DFT results

compound	symmetry	method	result
NaRa2PuO6	Fm-3m	r²SCAN	separation of the two highest valence bands in the VBM spin channel 0.00 eV
SrMg6Ga2	P4/mmm	r²SCAN	volume-specific absorption cross-section σ_abs/V of a small sphere in H₂O (400–700 nm) 12 μm²/μm³; volume-specific absorption cross-section σ_abs/V of a small sphere in H₂O (700–1350 nm) 3.5 μm²/μm³